First-principles data

crystal & space group & experimental value & theory & remark & elastic Debye temperature [K] \\
\hline
fcc cobalt & - & Debye temperature 410 K (cubic) & RPBE & - & 481.7 \\
NaLiTa$_{2}$O$_{6}$ (sodium lithium tantalum oxide) & No. 146 & - & DFT-PBE & - & 466.9 \\
Al3PAsSb & P3m1 & - & DFT (LDA) & - & 382.9 \\
In$_{3}$P$_{2}$As & No. 44 & - & DFT-PBE & doubtful & 266.6 \\